Computed values

Task: estimate the r2SCAN result for NbSbS2 in R-3m (wavelength: 633, thickness: 10).
Answer: smallest principal value of ħω_p 2.93 eV, reflectivity R(λ = 633 nm) 69 %, Q_LSP (−ε′/ε″) at 633 nm 0.89, lightness in CIE L*a*b* colour space 84, a* (CIE 1976 L*a*b*) 0.00 and CIELAB b* 6

Q: What does r2SCAN give for SrGaN in P4/nmm, #129?
A: The smallest principal value of ħω_p is 1.98 eV, the solar absorptivity of a planar surface is 59 %, the Q_LSP (−ε′/ε″) at 633 nm is 0.00, the reflectivity R(λ = 633 nm) is 40 %, the visible light transmittance of a film 10 nm thick is 63 % and the reflectance difference between polarizations at 633 nm is 10 points.